Relaxed structures from a DFT study of interstitial Ar at the 90° Shockley partial in Si (Fd-3m)

They can include metastable forms and reference structures, such as a clean host or a free molecule. Learned potentials proposed many of the starting structures, and made any amorphous part.

The defect in the dipole's cell (ArSi576), relaxed in r2SCAN:
577
Lattice="18.8433 -18.9121 -0.0004 21.0148 18.9121 -0.0003 0 0 15.3992" pbc="T T T"
Si 23.093 -12.992 0.046
Si 18.687 -12.204 0.043
Si 25.263 -12.157 0.036
Si 11.983 -9.783 0.035
Si 18.64 -9.847 -0.002
Si 14.21 -9.005 0.002
Si 9.704 -5.79 0.049
Si 28.494 9.852 0.035
Si 15.168 12.178 0.034
Si 21.753 12.209 0.041
Si 17.343 13.005 0.043
Si 21.029 -16.153 0.108
Si 16.608 -15.345 0.1
Si 16.477 -12.986 0.054
Si 7.475 -6.66 0.054
Si 9.692 -3.374 0.07
Si 31.772 -2.873 0.13
Si 5.069 -2.752 0.112
Si 35.423 2.767 0.125
Si 8.651 2.897 0.129
Si 4.357 3.568 0.105
Si 31.961 3.897 0.119
Si 30.799 5.934 0.051
Si 33.031 6.742 0.059
Si 23.969 12.995 0.05
Si 17.247 15.357 0.102
Si 23.873 15.355 0.097
Si 19.425 16.162 0.106
Si 37.963 -0.392 0.199
Si 2.49 0.401 0.2
Si 4.745 -0.395 0.265
Si 35.712 0.407 0.266
Ar 29.777 2.302 0.351
Si 31.302 -0.598 0.526
Si 9.089 0.619 0.534
Si 28.994 -0.634 1.386
Si 11.356 0.629 1.424
Si 15.729 -0.394 1.688
Si 17.987 0.396 1.749
Si 24.608 0.382 1.692
Si 26.363 -5.938 1.841
Si 26.404 -3.605 1.796
Si 13.141 -3.472 1.824
Si 19.877 -3.544 1.826
Si 28.619 -2.912 1.772
Si 15.44 -2.739 1.817
Si 22.106 -2.748 1.815
Si 22.361 -0.399 1.758
Si 18.262 2.746 1.812
Si 11.774 2.911 1.782
Si 13.985 3.6 1.799
Si 20.492 3.552 1.827
Si 14.051 5.938 1.839
Si 15.318 -9.816 1.934
Si 21.951 -9.847 1.918
Si 28.523 -9.795 1.861
Si 17.544 -9.043 1.921
Si 24.145 -9.043 1.906
Si 30.738 -6.782 1.855
Si 17.56 -6.684 1.876
Si 24.156 -6.702 1.863
Si 13.084 -5.851 1.88
Si 19.788 -5.901 1.866
Si 24.835 2.742 1.855
Si 27.097 3.495 1.888
Si 20.619 5.91 1.864
Si 27.324 5.864 1.866
Si 16.255 6.709 1.861
Si 22.853 6.7 1.875
Si 9.69 6.801 1.857
Si 16.279 9.054 1.904
Si 22.894 9.063 1.917
Si 11.905 9.814 1.861
Si 25.127 9.844 1.929
Si 18.476 9.857 1.915
Si 17.733 -16.141 2.04
Si 19.923 -15.349 2.027
Si 13.147 -12.983 1.999
Si 19.801 -12.994 1.976
Si 15.363 -12.181 1.979
Si 21.996 -12.2 1.966
Si 10.823 -9.02 1.96
Si 10.825 -6.618 1.964
Si 32.915 -5.972 1.964
Si 6.318 -5.89 1.985
Si 32.859 -3.639 2.038
Si 6.245 -3.518 2.024
Si 34.995 -2.76 2.039
Si 8.464 -2.651 2.031
Si 5.449 2.767 2.04
Si 7.574 3.662 2.041
Si 7.513 5.993 1.967
Si 29.602 6.623 1.969
Si 29.612 9.031 1.96
Si 18.441 12.211 1.963
Si 25.105 12.215 1.969
Si 20.64 13.002 1.972
Si 20.538 15.357 2.023
Si 22.735 16.149 2.03
Si 1.421 -0.402 2.12
Si 39.031 0.408 2.121
Si 34.407 3.571 2.12
Si 34.638 -0.415 2.208
Si 5.81 0.419 2.214
Si 32.247 2.721 2.163
Si 8.087 -0.313 2.393
Si 32.365 0.332 2.37
Si 12.365 -0.304 3.419
Si 28.019 0.304 3.393
Si 25.722 -0.401 3.578
Si 14.656 0.408 3.588
Si 29.641 -3.74 3.724
Si 16.537 -3.539 3.75
Si 23.188 -3.533 3.739
Si 18.794 -2.753 3.748
Si 25.409 -2.745 3.713
Si 12.018 -2.645 3.741
Si 19.051 -0.402 3.685
Si 21.297 0.403 3.69
Si 28.395 2.645 3.697
Si 14.985 2.751 3.717
Si 17.203 3.544 3.742
Si 10.773 3.76 3.731
Si 25.231 -9.825 3.836
Si 20.864 -9.045 3.839
Si 27.426 -9.05 3.79
Si 14.196 -6.664 3.811
Si 20.884 -6.688 3.795
Si 27.425 -6.731 3.77
Si 29.643 -6.046 3.767
Si 16.449 -5.901 3.796
Si 23.096 -5.888 3.783
Si 21.538 2.756 3.767
Si 23.777 3.544 3.787
Si 17.316 5.901 3.783
Si 23.955 5.906 3.795
Si 10.781 6.065 3.77
Si 12.998 6.745 3.768
Si 19.531 6.703 3.794
Si 26.219 6.672 3.805
Si 13.002 9.065 3.788
Si 19.567 9.061 3.836
Si 26.252 9.054 3.85
Si 15.197 9.843 3.833
Si 21.783 9.851 3.848
Si 16.49 -12.978 3.912
Si 23.094 -12.993 3.897
Si 18.698 -12.193 3.898
Si 25.264 -12.158 3.887
Si 11.939 -9.842 3.885
Si 18.653 -9.834 3.851
Si 14.178 -9.043 3.853
Si 7.474 -6.658 3.905
Si 9.704 -5.787 3.9
Si 9.692 -3.372 3.921
Si 30.762 3.394 3.896
Si 30.74 5.803 3.9
Si 32.973 6.673 3.907
Si 28.495 9.855 3.884
Si 15.167 12.178 3.884
Si 21.753 12.211 3.892
Si 17.342 13.005 3.894
Si 23.969 12.995 3.901
Si 23.872 15.355 3.948
Si 21.029 -16.153 3.962
Si 16.659 -15.334 3.988
Si 31.767 -2.87 3.967
Si 5.068 -2.752 3.963
Si 35.498 2.763 4.039
Si 8.651 2.897 3.976
Si 4.357 3.567 3.956
Si 17.246 15.356 3.956
Si 19.426 16.158 3.958
Si 4.745 -0.396 4.116
Si 37.961 -0.399 4.051
Si 2.491 0.4 4.052
Si 35.709 0.397 4.116
Si 31.335 -0.585 4.368
Si 9.088 0.619 4.383
Si 29.055 -0.607 5.25
Si 11.353 0.63 5.273
Si 15.724 -0.396 5.539
Si 24.659 0.403 5.532
Si 26.428 -3.582 5.645
Si 28.643 -2.89 5.624
Si 22.396 -0.386 5.597
Si 17.981 0.396 5.603
Si 11.769 2.911 5.631
Si 27.279 3.477 5.647
Si 13.979 3.601 5.647
Si 28.524 -9.796 5.712
Si 30.737 -6.781 5.704
Si 17.558 -6.69 5.725
Si 24.166 -6.69 5.712
Si 13.081 -5.854 5.731
Si 19.79 -5.899 5.714
Si 26.371 -5.92 5.688
Si 13.139 -3.474 5.674
Si 19.89 -3.541 5.673
Si 15.436 -2.741 5.668
Si 22.125 -2.736 5.661
Si 18.25 2.746 5.672
Si 24.961 2.747 5.657
Si 20.477 3.553 5.69
Si 14.049 5.939 5.689
Si 20.62 5.912 5.715
Si 27.342 5.857 5.719
Si 16.253 6.712 5.711
Si 22.856 6.701 5.725
Si 9.691 6.801 5.708
Si 11.905 9.815 5.71
Si 13.11 -13.014 5.839
Si 19.809 -12.989 5.829
Si 15.336 -12.205 5.824
Si 22.002 -12.194 5.817
Si 15.302 -9.835 5.782
Si 21.958 -9.84 5.768
Si 17.534 -9.052 5.769
Si 10.818 -9.026 5.811
Si 24.151 -9.034 5.756
Si 10.825 -6.622 5.813
Si 32.913 -5.969 5.812
Si 6.318 -5.89 5.835
Si 7.515 5.993 5.817
Si 29.603 6.626 5.809
Si 29.613 9.031 5.809
Si 16.277 9.056 5.754
Si 22.894 9.064 5.768
Si 25.129 9.844 5.78
Si 18.474 9.859 5.765
Si 18.44 12.212 5.814
Si 25.106 12.215 5.82
Si 20.639 13.003 5.823
Si 17.76 -16.139 5.911
Si 19.943 -15.344 5.891
Si 32.849 -3.636 5.883
Si 6.245 -3.518 5.874
Si 34.984 -2.754 5.887
Si 8.463 -2.65 5.881
Si 31.975 2.665 5.877
Si 5.456 2.767 5.888
Si 34.21 3.527 5.88
Si 7.579 3.662 5.889
Si 20.536 15.358 5.876
Si 22.735 16.148 5.881
Si 1.421 -0.404 5.971
Si 39.031 0.408 5.97
Si 34.626 -0.407 6.062
Si 5.811 0.419 6.064
Si 8.088 -0.313 6.244
Si 32.343 0.327 6.237
Si 12.36 -0.305 7.268
Si 28.04 0.317 7.252
Si 25.742 -0.395 7.43
Si 14.648 0.407 7.436
Si 19.065 -0.399 7.528
Si 21.32 0.408 7.526
Si 27.429 -9.044 7.638
Si 20.885 -6.688 7.643
Si 27.427 -6.724 7.617
Si 29.645 -6.044 7.617
Si 16.449 -5.901 7.644
Si 23.099 -5.885 7.631
Si 29.647 -3.738 7.577
Si 16.542 -3.539 7.596
Si 23.196 -3.529 7.588
Si 18.802 -2.75 7.593
Si 25.418 -2.738 7.562
Si 12.015 -2.647 7.59
Si 28.398 2.656 7.578
Si 14.971 2.751 7.566
Si 21.595 2.759 7.591
Si 17.183 3.546 7.589
Si 23.866 3.543 7.592
Si 10.774 3.76 7.583
Si 17.314 5.902 7.631
Si 23.968 5.907 7.641
Si 10.782 6.064 7.621
Si 12.998 6.746 7.618
Si 19.529 6.706 7.642
Si 13.002 9.066 7.638
Si 23.1 -12.989 7.746
Si 18.688 -12.199 7.743
Si 25.268 -12.154 7.736
Si 11.935 -9.85 7.735
Si 18.647 -9.839 7.698
Si 25.234 -9.821 7.684
Si 14.174 -9.048 7.702
Si 20.86 -9.046 7.686
Si 14.196 -6.667 7.659
Si 9.703 -5.79 7.749
Si 30.727 5.796 7.748
Si 26.227 6.667 7.654
Si 26.257 9.05 7.698
Si 19.566 9.064 7.685
Si 15.196 9.846 7.683
Si 21.783 9.853 7.697
Si 28.496 9.852 7.734
Si 15.165 12.181 7.734
Si 21.753 12.212 7.741
Si 17.34 13.008 7.744
Si 21.055 -16.152 7.811
Si 16.579 -15.347 7.801
Si 16.474 -12.987 7.754
Si 7.474 -6.66 7.754
Si 9.69 -3.375 7.769
Si 31.773 -2.876 7.826
Si 5.069 -2.752 7.813
Si 35.375 2.762 7.82
Si 8.651 2.897 7.829
Si 30.739 3.381 7.772
Si 4.376 3.571 7.806
Si 32.96 6.663 7.756
Si 23.969 12.995 7.751
Si 17.238 15.36 7.804
Si 23.873 15.355 7.797
Si 19.417 16.164 7.806
Si 37.952 -0.39 7.9
Si 2.495 0.4 7.9
Si 4.747 -0.397 7.966
Si 35.693 0.405 7.966
Si 31.333 -0.596 8.233
Si 9.088 0.619 8.234
Si 29.055 -0.614 9.109
Si 11.354 0.63 9.125
Si 15.724 -0.396 9.382
Si 22.395 -0.387 9.443
Si 17.981 0.397 9.44
Si 24.659 0.402 9.379
Si 26.371 -5.921 9.537
Si 26.426 -3.583 9.496
Si 13.139 -3.474 9.521
Si 19.89 -3.541 9.52
Si 28.641 -2.895 9.477
Si 15.436 -2.741 9.513
Si 22.126 -2.736 9.508
Si 18.253 2.747 9.499
Si 24.959 2.746 9.515
Si 11.769 2.911 9.484
Si 27.275 3.477 9.52
Si 13.978 3.601 9.501
Si 20.481 3.554 9.502
Si 14.049 5.94 9.539
Si 15.302 -9.836 9.631
Si 21.957 -9.841 9.615
Si 28.525 -9.795 9.56
Si 17.533 -9.052 9.617
Si 24.15 -9.034 9.603
Si 30.738 -6.78 9.554
Si 17.558 -6.69 9.573
Si 24.166 -6.691 9.56
Si 13.081 -5.855 9.578
Si 19.79 -5.899 9.562
Si 20.622 5.911 9.559
Si 27.342 5.857 9.579
Si 16.253 6.712 9.561
Si 22.859 6.7 9.57
Si 9.692 6.801 9.557
Si 16.277 9.057 9.603
Si 22.895 9.063 9.614
Si 11.906 9.816 9.56
Si 25.13 9.843 9.627
Si 18.474 9.86 9.615
Si 17.747 -16.139 9.715
Si 19.934 -15.345 9.714
Si 13.107 -13.014 9.687
Si 19.806 -12.99 9.671
Si 15.335 -12.207 9.671
Si 22 -12.194 9.663
Si 10.818 -9.027 9.661
Si 10.825 -6.622 9.661
Si 32.914 -5.968 9.667
Si 6.318 -5.89 9.684
Si 32.849 -3.635 9.744
Si 6.245 -3.518 9.724
Si 34.983 -2.752 9.741
Si 8.464 -2.65 9.73
Si 31.971 2.665 9.749
Si 5.458 2.767 9.743
Si 34.204 3.527 9.733
Si 7.581 3.663 9.743
Si 7.516 5.993 9.667
Si 29.602 6.626 9.661
Si 29.613 9.031 9.661
Si 18.439 12.214 9.663
Si 25.107 12.214 9.668
Si 20.638 13.004 9.671
Si 20.535 15.359 9.721
Si 22.734 16.15 9.729
Si 1.42 -0.402 9.817
Si 39.03 0.41 9.816
Si 34.624 -0.405 9.917
Si 5.812 0.419 9.914
Si 8.089 -0.313 10.094
Si 32.338 0.326 10.099
Si 12.366 -0.304 11.117
Si 28.024 0.302 11.103
Si 25.723 -0.402 11.283
Si 14.656 0.408 11.285
Si 29.642 -3.74 11.432
Si 16.537 -3.54 11.443
Si 23.189 -3.532 11.437
Si 18.793 -2.753 11.437
Si 25.411 -2.745 11.413
Si 12.018 -2.645 11.439
Si 19.05 -0.402 11.37
Si 21.296 0.404 11.363
Si 28.405 2.638 11.439
Si 14.985 2.751 11.413
Si 21.543 2.756 11.418
Si 17.204 3.544 11.434
Si 23.786 3.541 11.405
Si 10.774 3.761 11.435
Si 18.651 -9.836 11.545
Si 25.231 -9.824 11.532
Si 20.862 -9.046 11.534
Si 27.427 -9.049 11.486
Si 14.196 -6.666 11.507
Si 20.884 -6.689 11.491
Si 27.427 -6.73 11.464
Si 29.645 -6.046 11.468
Si 16.448 -5.901 11.491
Si 23.096 -5.888 11.48
Si 17.317 5.901 11.479
Si 23.96 5.902 11.489
Si 10.782 6.066 11.471
Si 12.999 6.746 11.469
Si 19.531 6.703 11.489
Si 26.223 6.671 11.505
Si 13.002 9.066 11.488
Si 19.568 9.061 11.533
Si 26.254 9.053 11.548
Si 15.197 9.845 11.534
Si 21.784 9.851 11.544
Si 16.634 -15.339 11.625
Si 16.484 -12.982 11.597
Si 23.095 -12.992 11.594
Si 18.694 -12.195 11.589
Si 25.265 -12.157 11.585
Si 11.937 -9.844 11.586
Si 14.176 -9.045 11.551
Si 7.474 -6.658 11.603
Si 9.704 -5.787 11.597
Si 9.692 -3.372 11.618
Si 35.463 2.763 11.622
Si 30.746 3.393 11.648
Si 30.736 5.803 11.598
Si 32.971 6.67 11.607
Si 28.496 9.855 11.584
Si 15.167 12.179 11.585
Si 21.753 12.211 11.589
Si 17.341 13.008 11.595
Si 23.969 12.995 11.599
Si 23.872 15.355 11.645
Si 21.029 -16.153 11.654
Si 31.765 -2.864 11.684
Si 5.068 -2.752 11.662
Si 37.959 -0.394 11.747
Si 2.491 0.401 11.748
Si 8.653 2.897 11.681
Si 4.358 3.568 11.653
Si 17.243 15.361 11.654
Si 19.423 16.161 11.655
Si 4.745 -0.395 11.814
Si 35.708 0.406 11.81
Si 31.32 -0.58 12.101
Si 9.09 0.618 12.084
Si 29.017 -0.627 12.966
Si 11.357 0.629 12.974
Si 15.729 -0.394 13.234
Si 24.608 0.387 13.218
Si 26.409 -3.602 13.346
Si 28.627 -2.911 13.333
Si 22.359 -0.393 13.282
Si 17.987 0.396 13.294
Si 24.863 2.744 13.328
Si 11.775 2.911 13.333
Si 27.134 3.503 13.252
Si 13.986 3.6 13.348
Si 28.523 -9.794 13.411
Si 30.739 -6.782 13.404
Si 17.558 -6.687 13.421
Si 24.158 -6.7 13.409
Si 13.085 -5.85 13.428
Si 19.786 -5.902 13.41
Si 26.365 -5.936 13.384
Si 13.142 -3.471 13.371
Si 19.877 -3.544 13.366
Si 15.44 -2.739 13.364
Si 22.106 -2.745 13.353
Si 18.261 2.746 13.357
Si 20.491 3.552 13.363
Si 14.052 5.938 13.388
Si 20.619 5.91 13.409
Si 27.334 5.865 13.433
Si 16.256 6.709 13.41
Si 22.853 6.699 13.417
Si 9.69 6.802 13.408
Si 11.906 9.814 13.41
Si 13.133 -12.999 13.531
Si 19.802 -12.993 13.522
Si 15.352 -12.193 13.517
Si 21.996 -12.199 13.512
Si 15.312 -9.824 13.479
Si 21.952 -9.846 13.465
Si 10.824 -9.018 13.512
Si 17.539 -9.048 13.465
Si 24.146 -9.042 13.452
Si 10.826 -6.617 13.509
Si 32.915 -5.968 13.515
Si 6.318 -5.89 13.534
Si 32.143 2.685 13.521
Si 34.33 3.542 13.528
Si 7.514 5.993 13.517
Si 29.607 6.629 13.505
Si 29.615 9.034 13.511
Si 16.279 9.054 13.453
Si 22.894 9.062 13.463
Si 25.127 9.845 13.476
Si 18.476 9.857 13.464
Si 18.441 12.211 13.511
Si 25.105 12.216 13.518
Si 20.64 13.003 13.521
Si 17.732 -16.141 13.577
Si 19.922 -15.348 13.572
Si 32.854 -3.634 13.59
Si 6.245 -3.518 13.573
Si 8.464 -2.651 13.58
Si 34.989 -2.75 13.589
Si 5.449 2.767 13.589
Si 7.574 3.662 13.591
Si 20.538 15.358 13.572
Si 22.735 16.149 13.579
Si 1.422 -0.402 13.667
Si 39.032 0.409 13.665
Si 34.635 -0.4 13.765
Si 5.81 0.419 13.764
Si 8.088 -0.313 13.943
Si 32.359 0.339 13.954
Si 27.785 0.115 14.934
Si 12.366 -0.305 14.968
Si 25.556 -0.543 15.13
Si 14.657 0.407 15.136
Si 19.061 -0.396 15.227
Si 21.31 0.409 15.228
Si 27.097 2.341 15.234
Si 27.425 -9.048 15.338
Si 20.859 -6.714 15.342
Si 27.424 -6.729 15.317
Si 29.643 -6.05 15.317
Si 16.463 -5.884 15.343
Si 23.065 -5.931 15.331
Si 29.647 -3.746 15.28
Si 23.12 -3.593 15.287
Si 16.547 -3.527 15.296
Si 25.324 -2.853 15.263
Si 18.803 -2.745 15.292
Si 12.019 -2.647 15.29
Si 14.986 2.751 15.265
Si 21.565 2.763 15.29
Si 17.204 3.542 15.288
Si 23.817 3.55 15.292
Si 10.774 3.76 15.282
Si 17.317 5.899 15.331
Si 23.949 5.91 15.341
Si 10.782 6.065 15.32
Si 12.999 6.745 15.318
Si 19.532 6.701 15.341
Si 13.002 9.065 15.337
Si 25.23 -9.824 15.384
Si 20.85 -9.064 15.386
Si 14.215 -6.638 15.358
Si 26.207 6.677 15.353
Si 19.568 9.06 15.384
Si 26.252 9.056 15.397
Si 15.198 9.843 15.383
Si 21.784 9.849 15.395
